Sn8AuNi [C222], (001) in-plane biaxial strain of -2%
functional: DFT-LDA
average of the two in-plane principal stresses (tension taken as positive): -3.425 GPa

GaIn2P2As [Imm2]
functional: PBE+D3(BJ)
remark: without LO-TO splitting
maximum zone-center phonon frequency (no LO-TO splitting): 357 cm-1

Ti2LaCsO6 [P4/mmm]
functional: SevenNet-0 (machine-learned potential)
formation energy: -2.96 eV per atom

Zr4Ru2N [Fd-3m], at 8 GPa
functional: GGA-PBEsol
V/N: 15.8 Å3/atom

ordered Mo0.5W0.5Se2 [P-3m1], under uniaxial strain of +2.4% in the [11-20] direction, other dimensions fixed
functional: GGA-PBE
remark: doubtful
electron band mass: 0.59 m₀

ordered W0.25Mo0.75Te2 [Pmm2]
functional: rev-vdW-DF2
computed electronic band gap: 0.74 eV

ordered Ga0.625Al0.375S [P3m1]
functional: DFT-LDA
orientationally averaged effective hole mass (harmonic average): 0.478 m₀

InAu [Pm-3m]
functional: r²SCAN
electronic density of states near the Fermi level (within about 0.2 eV): 0.413 states/eV per atom
energy relative to the Cm phase: 2.45 meV/atom

IrNa4O4 [I4/m], under uniaxial strain of -3.6% in the [110] direction, other dimensions fixed
functional: GGA-PBE
remark: doubtful
computed electronic band gap: 0.40 eV

AgCa2O6I [Fm-3m]
functional: r²SCAN
remark: doubtful: it includes the strain energy of another functional's geometry
formation energy: -1.49 eV per atom

Co2NCl [P3m1]
functional: GGA-PBE
remark: doubtful
electronic density of states near the Fermi level (within about 0.2 eV): 0.951 states/eV per atom
⟨v_F⟩: 1.446 10⁵ m/s
DOS spin polarization near E_F: -39.62 %
max. atomic spin moment m_s: 1.529 μB

In5AlN6 [P-4m2], +1.5% biaxial strain in the (001) plane
functional: DFT-LDA
E_strained − E_unstrained: 2.746 meV/atom
average of the two in-plane principal stresses (tension taken as positive): 2.025 GPa